Computed values

Q: What does WC give for Ga2NP in P-3m1, #164?
A: The density of states within about 0.2 eV of the Fermi level is 0.327 states/eV per atom and the mean Fermi velocity is 9.078 10⁵ m/s.

Task: estimate the DFT (LDA) result for ordered AlP0.5As0.5 in P3m1, #156 (ε = +3% along [0001], all other strain components zero).
Answer: lowest optical phonon at the zone centre (negative if imaginary) 51.18 cm⁻¹ and mean electronic relative permittivity 9.004

Q: What does optB88-vdW give for In2Ga2SSe3 in P3m1, #156?
A: The electron effective mass is 0.07 m_e.

Task: estimate the rev-vdW-DF2 result for lead metavanadate in C2/m, #12 (+1.5% (001) biaxial strain).
Answer: longest distance from V to its first shell of neighbours 1.694 Å and strain normal to the (001) plane -0.319 %

Task: estimate the DFT (PBEsol) result for Ag2HgGeS4 in I-4, #82.
Answer: formation energy -0.25 eV/atom

Q: What does DFT (PBEsol) give for AuSn2Sb2 in Aea2, #41?
A: The volume is 25.4 Å³/atom.

Task: estimate the DFT (PBEsol) result for ordered Ga0.75Al0.25P in R3m, #160.
Answer: density 3.699 g/cm³, mean distance to the nearest neighbour 2.357 Å, lattice constant a 3.852 Å, lattice constant c 37.74 Å and mean distance from the P site to its 4 nearest neighbours 2.359 Å

Task: estimate the DFT (r2SCAN) result for ordered W0.5Mo0.5 in Cmme, #67 (+3% (100) biaxial strain) (remark: doubtful).
Answer: energy relative to the unstrained cell 46.17 meV/atom